Calculated properties

ordered BaHf₀.₅Zr₀.₅S₃ (P3̄m1, no. 164), fixed Ba₂HfZrSe₆ cell by PBEsol (remark: doubtful: the gap is so narrow that the bands may be crossed or inverted) → computed E_g^dir 0.053 eV
BiI3-type ferric chloride by LDA → computed E_g^dir 0.494 eV